1. purple plague (AuAl2) [Fm-3m, #225], Os diffusion via vacancies, substitutional on the Al site, paired with V_Al: PBEsol on r2SCAN geometries (remark: the same calculation in r2SCAN missed its lab check) extrinsic diffusion activation energy (fixed vacancy concentration) 0.81 eV
2. molybdenum monocarbide (MoC) [P-6m2, #187], Mn diffusion via vacancies, substitutional on the C site, paired with V_C: PBEsol on r2SCAN geometries (remark: the same calculation in r2SCAN missed its lab check) extrinsic diffusion activation energy (fixed vacancy concentration) 2.14 eV
3. ruthenium monosilicide (RuSi) [Pm-3m, #221], Fe diffusion via vacancies, substitutional on the Ru site, paired with V_Ru: optB86b-vdW on r2SCAN geometries (remark: the same calculation in r2SCAN missed its lab check; an upper bound) extrinsic diffusion activation energy (fixed vacancy concentration) 3.58 eV
4. HfB2 [P6/mmm], La migration by the vacancy mechanism, on Hf's site, paired with a vacancy of Hf: DFT-r2SCAN (remark: this method missed its lab check; may not be converged with the cell's size) extrinsic diffusion activation energy (fixed vacancy concentration) 6.34 eV
5. AlNTi2 [P63/mmc, #194], Cr diffusion via vacancies, substitutional on the Al site, paired with V_Al: RPBE on r2SCAN geometries (remark: the same calculation in r2SCAN missed its lab check) extrinsic diffusion activation energy (fixed vacancy concentration) 0.81 eV
6. niobium nitride (NbN) [P-6m2, #187], Ir diffusion via vacancies, substitutional on the N site, paired with V_N: PBEsol on r2SCAN geometries (remark: the same calculation in r2SCAN missed its lab check) extrinsic diffusion activation energy (fixed vacancy concentration) 2.11 eV
7. RuTi [Pm-3m, #221], Hf diffusion via vacancies, substitutional on the Ti site, paired with V_Ti: PBEsol on r2SCAN geometries (remark: the same calculation in r2SCAN missed its lab check) extrinsic diffusion activation energy (fixed vacancy concentration) 2.66 eV
8. N3Nb4 [I4/mmm, #139], Bi diffusion via vacancies, substitutional on the Nb site, paired with V_Nb: DFT-r2SCAN (remark: this method missed its lab check) extrinsic diffusion activation energy (fixed vacancy concentration) 3.17 eV
9. iridium oxide (IrO2) [P42/mnm, #136], Bi diffusion via vacancies, substitutional on the Ir site, paired with V_Ir: PBEsol on r2SCAN geometries (remark: the same calculation in r2SCAN missed its lab check) extrinsic diffusion activation energy (fixed vacancy concentration) 4.19 eV
10. TiSi2 [Fddd], K migration by the vacancy mechanism, on Si's site, paired with a vacancy of Si, axes a < b < c: DFT-r2SCAN (remark: this method missed its lab check) extrinsic diffusion activation energy (fixed vacancy concentration) 0.22 eV
11. Al3Ni2 [P-3m1, #164], Bi diffusion via vacancies, substitutional on the Al site, paired with V_Al: DFT-r2SCAN (remark: this method missed its lab check; an upper bound) extrinsic diffusion activation energy (fixed vacancy concentration) 0.64 eV
12. AlSc [Pm-3m, #221], Mo diffusion via vacancies, Mo substituting for Sc together with an Sc vacancy as the initial state, whose lowest-energy solute-vacancy complex places Mo on an Al site: DFT-r2SCAN (remark: this method missed its lab check; the whole cell distorts, so it may depend on the cell's size) extrinsic diffusion activation energy (fixed vacancy concentration) 1.38 eV
13. hafnium carbide (HfC) [Fm-3m, #225], Pt diffusion via vacancies, substitutional on the C site, paired with V_C: RPBE on r2SCAN geometries (remark: the same calculation in r2SCAN missed its lab check) extrinsic diffusion activation energy (fixed vacancy concentration) 3.47 eV
14. zirconium nitride (ZrN) [Fm-3m, #225], Rh diffusion via vacancies, substitutional on the Zr site, paired with V_Zr: PBEsol on r2SCAN geometries (remark: the same calculation in r2SCAN missed its lab check) extrinsic diffusion activation energy (fixed vacancy concentration) 2.63 eV
15. Ru2Al3 [I4/mmm], Si migration by the vacancy mechanism, starting from Si on Ru's site and a vacancy of Ru, whose lowest pair has Si moved to Al's site: PBEsol on r2SCAN geometries (remark: the same calculation in r2SCAN missed its lab check; may not be converged with the cell's size; an upper bound) extrinsic diffusion activation energy (fixed vacancy concentration) 2.04 eV
16. AlMo3 [Pm-3n, #223], K diffusion via vacancies, substitutional on the Mo site, paired with V_Mo: PBEsol on r2SCAN geometries (remark: the same calculation in r2SCAN missed its lab check) extrinsic diffusion activation energy (fixed vacancy concentration) 2.19 eV